DFT results

compound  space group  case  theory  mean density of states in a window of roughly ±0.4 eV centred on EF [states/eV per atom]
Hf3V2Ge3  No. 193  -  HSE12s  0.409
Au3Zn13  Amm2  neutral Zn-on-Au antisite (next to 1 Au and 11 Zn), 32-atom cell  PBEsol  0.290
Pd3Al  No. 127  -  HSE06  0.319
Ru5Ni  R32  Cu substituting for Ni, 1 in 4  LDA  0.983